Calculated properties

| Formula | System | Functional | Remark | Result |
|---|---|---|---|---|
| aqueous cleavage of the Si-O bond of Si(CH3)(OH)2-OSiH3 (a cluster model of a low-k organosilicate) by H2O2 (keeping its O-O bond) | 3 further explicit waters, etchant at 1 mol/L, an alternative to the lowest path found, associative path | r²SCAN-D4/SMD//B3LYP-D4 | this method missed its lab check | largest free energy barrier at 25 °C measured from the reactants or any preceding minimum 84.6 kJ mol⁻¹ |
| aqueous oxidation of the Si-Si bond of Si(OH)3-Si(OH)3 (a cluster model of silicon) by peracetic acid | 3 further explicit waters, etchant at 1 mol/L, multistep oxidation | ωB97M-V/SMD//B3LYP-D4 | this method missed its lab check | largest free energy barrier at 25 °C measured from the reactants or any preceding minimum 87.4 kJ mol⁻¹; common logarithm of the transition-state theory (TST) rate per bond per second in 1 molar etchant at 25 °C -2.5; log k2 (Eyring, per bond, k2 in M⁻¹ s⁻¹, 25 °C, infinite dilution) -2.5 |
| aqueous cleavage of the Si-Si bond of Si(OH)3-SiH2PH2 (a cluster model of phosphorus-doped silicon) by water | 3 further explicit waters, in pure water, an alternative to the lowest path found, associative path | ωB97M-V/C-PCM//B3LYP-D4 | this method missed its lab check | largest free energy barrier at 25 °C measured from the reactants or any preceding minimum 107.7 kJ mol⁻¹ |
| breaking of the Si-N bond by HF2⁻(aq) in SiN_x modeled as the cluster Si(NH2)2(OH)-NHSiH3 | 2 further explicit waters, etchant at 1 mol/L, associative path | DLPNO-CCSD(T)/CBS//B3LYP-D4 plus ωB97M-V/SMD solvation | this method missed its lab check; probably overstates the barrier, as another protonated group would leave first; ωB97M-V's Si-N barriers are far below those from measured etch rates | largest free energy barrier at 25 °C measured from the reactants or any preceding minimum 72.3 kJ mol⁻¹; common logarithm of the transition-state theory (TST) rate per bond per second in 1 molar etchant at 25 °C 0.1 |
| hydrolysis of the Ti–O bond in the TiO2 cluster model Ti(OH)F2-OTi(OH)3 by H2O in aqueous solution | 3 further explicit waters, in pure water, hydrolysis | r²SCAN-D4/SMD//B3LYP-D4 | this method missed its lab check; the metal has fewer neighbors than in many solids, so may react far more easily than its film; the metal may hold too few waters; ωB97M-V's barriers on metals are below measured ones; forms with a further bridge, which can be much lower, were left out | largest free energy barrier at 25 °C measured from the reactants or any preceding minimum 43.7 kJ mol⁻¹; common logarithm of the transition-state theory (TST) rate per bond per second in pure water at 25 °C 5.1 |
| Ga-N hydrolysis step in acidic wet etching of GaN (modeled by the Ga(OH)2(H2O)-NH2 cluster) with aqueous H3O⁺ | 3 further explicit waters, etchant at 1 mol/L, hydrolysis | ωB97M-V/SMD//B3LYP-D4 | this method missed its lab check; the metal has fewer neighbors than in many solids, so may react far more easily than its film; the metal may hold too few waters; ωB97M-V's barriers on metals are below measured ones | largest free energy barrier at 25 °C measured from the reactants or any preceding minimum 50.2 kJ mol⁻¹; common logarithm of the transition-state theory (TST) rate per bond per second in 1 molar etchant at 25 °C 4.0 |
| aqueous cleavage of the Sn-O bond of Sn(CH3)2(OH)-OSn(OH)2CH3 (a cluster model of a tin-oxo resist) by water | 3 further explicit waters, in pure water, hydrolysis | LC-ωPBE-D3(BJ)/SMD//B3LYP-D4 | this method missed its lab check; rough, as its top isn't a saddle; the metal has fewer neighbors than in many solids, so may react far more easily than its film; the metal may hold too few waters; ωB97M-V's barriers on metals are below measured ones; forms with a further bridge, which can be much lower, were left out | largest free energy barrier at 25 °C measured from the reactants or any preceding minimum 21.9 kJ mol⁻¹; common logarithm of the transition-state theory (TST) rate per bond per second in pure water at 25 °C 9.0 |
| the aqueous cleavage of the Si-O bond of SiF3-OSn(OH)3 (a cluster model of a silicate of Sn) by F⁻ | 3 further explicit waters, etchant at 1 mol/L, associative path | LC-ωPBE-D3(BJ)/SMD//B3LYP-D4 | this method missed its lab check; the metal has fewer neighbors than in many solids, so may react far more easily than its film; the metal may hold too few waters; forms with a further bridge, which can be much lower, were left out | largest free energy barrier at 25 °C measured from the reactants or any preceding minimum 35.6 kJ mol⁻¹; common logarithm of the transition-state theory (TST) rate per bond per second in 1 molar etchant at 25 °C 6.6 |
| Si-C bond cleavage of the Si(OH)3-CF3 cluster by molecular HF in aqueous solution (pristine or plasma-exposed low-k film model) | 3 further explicit waters, etchant at 1 mol/L, associative path | LC-ωPBE-D3(BJ)/SMD//B3LYP-D4 | this method missed its lab check | largest free energy barrier at 25 °C measured from the reactants or any preceding minimum 91.8 kJ mol⁻¹; common logarithm of the transition-state theory (TST) rate per bond per second in 1 molar etchant at 25 °C -3.3 |
| aqueous-phase attack of H2O on the oxide of SiGe (modeled by the Ge(OH)F2-OSiH3 cluster) with rupture of the Ge–O bond | 3 further explicit waters, in pure water, associative path | PBE0-D3(BJ)/SMD//B3LYP-D4 | this method missed its lab check | maximum Gibbs energy rise from the reactants or any on- or off-path minimum to a later transition state at 25 °C 33.6 kJ mol⁻¹; common logarithm of the transition-state theory (TST) rate per bond per second in pure water at 25 °C 6.9 |
| HF2⁻ + NH4⁺ cleavage of SiF3-H at its Si-H bond in water | 3 further explicit waters, etchant at 1 mol/L, its parts already together, associative path | ωB97M-V/SMD//B3LYP-D4 | this method missed its lab check; rough, as its top isn't a saddle | largest free energy barrier at 25 °C measured from the reactants or any preceding minimum 31.7 kJ mol⁻¹; log10 k (Eyring, per bond, k in s⁻¹, 25 °C, 1 M preassociated etchant) 7.2 |
| aqueous Si(OSiH3)F2-OSiH3 + HF2⁻ reaction (Si–O cleavage, SiO2 cluster model) | 2 further explicit waters, etchant at 1 mol/L, associative path | ωB97M-V/C-PCM//B3LYP-D4 | this method missed its lab check | largest free energy barrier at 25 °C measured from the reactants or any preceding minimum 33.7 kJ mol⁻¹; common logarithm of the transition-state theory (TST) rate per bond per second in 1 molar etchant at 25 °C 6.9 |
| the aqueous cleavage of the Zn-O bond of Zn(OH)(H2O)2-OIn(OH)2(H2O) (a cluster model of an oxide of In, Ga, Zn or Sn, such as IGZO or ITO) by water | 3 further explicit waters, in pure water, hydrolysis | ωB97M-V/SMD//B3LYP-D4 | this method missed its lab check; the metal has fewer neighbors than in many solids, so may react far more easily than its film; the metal may hold too few waters; ωB97M-V's barriers on metals are below measured ones; forms with a further bridge, which can be much lower, were left out | largest free energy barrier at 25 °C measured from the reactants or any preceding minimum 37.7 kJ mol⁻¹; common logarithm of the transition-state theory (TST) rate per bond per second in pure water at 25 °C 6.2 |
| the aqueous cleavage of the Si-Si bond of SiH2(SiH3)-SiH3 (a cluster model of silicon) by HF2⁻ | no further explicit waters, etchant at 1 mol/L, an alternative to the lowest path found, direct path with no adduct | PBE0-D3(BJ)/SMD//B3LYP-D4 | this method missed its lab check; with so few waters the barrier may be far off | largest free energy barrier at 25 °C measured from the reactants or any preceding minimum 83.4 kJ mol⁻¹ |
| aqueous oxidation of the Si-Si bond of Si(OSiH3)(SiH3)(OH)-SiH3 (a cluster model of silicon with oxygen) by peracetic acid | 3 further explicit waters, etchant at 1 mol/L, an alternative to the lowest path found, multistep oxidation | ωB97M-V/SMD//B3LYP-D4 | this method missed its lab check | largest free energy barrier at 25 °C measured from the reactants or any preceding minimum 81.4 kJ mol⁻¹ |
| breaking of the Ge-O bond of GeF3-OSi(OH)3 by water in aqueous solution (a model cluster for germanium silicate) | 3 further explicit waters, in pure water, associative path | PBE0-D3(BJ)/SMD//B3LYP-D4 | this method missed its lab check | largest free energy barrier at 25 °C measured from the reactants or any preceding minimum 43.7 kJ mol⁻¹; common logarithm of the transition-state theory (TST) rate per bond per second in pure water at 25 °C 5.1 |
| splitting of NbO(OH)2-ONbO(OH)2 (Nb2O5 model cluster) at the Nb–O bond by H2O2 (its O–O bond remaining unbroken) under aqueous conditions | 3 further explicit waters, etchant at 1 mol/L, an alternative to the lowest path found, a path on which the metal first binds the new group | LC-ωPBE-D3(BJ)/SMD//B3LYP-D4 | this method missed its lab check; the metal has fewer neighbors than in many solids, so may react far more easily than its film; the metal may hold too few waters; ωB97M-V's barriers on metals are below measured ones; forms with a further bridge, which can be much lower, were left out | largest free energy barrier at 25 °C measured from the reactants or any preceding minimum 48.9 kJ mol⁻¹ |
| aqueous-phase HF attack cleaving the Ge–N linkage of the GeF3-NH2 cluster representing an oxidized germanium nitride surface | 3 further explicit waters, etchant at 1 mol/L, associative path | LC-ωPBE-D3(BJ)/SMD//B3LYP-D4 | this method missed its lab check | largest free energy barrier at 25 °C measured from the reactants or any preceding minimum 95.3 kJ mol⁻¹; common logarithm of the transition-state theory (TST) rate per bond per second in 1 molar etchant at 25 °C -3.9 |
| SiH2(SiH3)-SiH3 + HO2⁻ reaction in water (Si–Si bond oxidation, silicon cluster model) | 2 further explicit waters, etchant at 1 mol/L, an alternative to the lowest path found, multistep oxidation | PBE0-D3(BJ)/SMD//B3LYP-D4 | this method missed its lab check | largest free energy barrier at 25 °C measured from the reactants or any preceding minimum 51.4 kJ mol⁻¹ |
| GeH2(GeH3)-GeH3 + HO2⁻ reaction (aqueous Ge-Ge oxidation, cluster model of Ge) | 1 further explicit water, etchant at 1 mol/L, one-step oxidation | ωB97M-V/C-PCM//B3LYP-D4 | this method missed its lab check; with so few waters the barrier may be far off; ωB97M-V's barriers for Ge and SiGe are far above those from measured etch rates | largest free energy barrier at 25 °C measured from the reactants or any preceding minimum 93.8 kJ mol⁻¹; common logarithm of the transition-state theory (TST) rate per bond per second in 1 molar etchant at 25 °C -3.6 |
| Zn-O bond-breaking reaction between HBr and Zn(OH)(H2O)2-OZn(OH)(H2O)2 in water (model cluster for oxides of In, Ga, Zn or Sn, including IGZO and ITO) | 3 further explicit waters, etchant at 1 mol/L, its parts already together, a path on which the metal first binds the new group | r²SCAN-D4/SMD//B3LYP-D4 | this method missed its lab check; the metal has fewer neighbors than in many solids, so may react far more easily than its film; the metal may hold too few waters; ωB97M-V's barriers on metals are below measured ones; forms with a further bridge, which can be much lower, were left out | largest free energy barrier at 25 °C measured from the reactants or any preceding minimum 43.1 kJ mol⁻¹; log10 k (Eyring, per bond, k in s⁻¹, 25 °C, 1 M preassociated etchant) 5.2 |
| wet-etch step in which H3PO4 in water breaks the Si-N bond of the SiCN cluster model SiF3-N(CH3)2 | 3 further explicit waters, etchant at 1 mol/L, associative path | r²SCAN-D4/SMD//B3LYP-D4 | this method missed its lab check; another path, with a much lower barrier, may be taken instead; rough, as its top isn't a saddle; ωB97M-V's Si-N barriers are far below those from measured etch rates | largest free energy barrier at 25 °C measured from the reactants or any preceding minimum 65.8 kJ mol⁻¹; common logarithm of the transition-state theory (TST) rate per bond per second in 1 molar etchant at 25 °C 1.3 |
| wet-etch step in which aqueous F⁻ breaks the Ge-O bond of the GeO cluster model Ge(OH)-OGeOH | 3 further explicit waters, etchant at 1 mol/L, associative path | ωB97M-V/C-PCM//B3LYP-D4 | this method missed its lab check; counts from a minimum that may not be reached | maximum Gibbs energy rise from the reactants or any on- or off-path minimum to a later transition state at 25 °C 68.7 kJ mol⁻¹; common logarithm of the transition-state theory (TST) rate per bond per second in 1 molar etchant at 25 °C 0.8 |
| rupture of the Y–O linkage of Y(OH)2(H2O)–OSi(OH)3 (a molecular model of yttrium silicate) on reaction with HF in water | 3 further explicit waters, etchant at 1 mol/L, a path on which the metal first binds the new group | ωB97M-V/SMD//B3LYP-D4 | this method missed its lab check; the metal has fewer neighbors than in many solids, so may react far more easily than its film; the metal may hold too few waters; ωB97M-V's barriers on metals are below measured ones; forms with a further bridge, which can be much lower, were left out | largest free energy barrier at 25 °C measured from the reactants or any preceding minimum 36.2 kJ mol⁻¹; common logarithm of the transition-state theory (TST) rate per bond per second in 1 molar etchant at 25 °C 6.5 |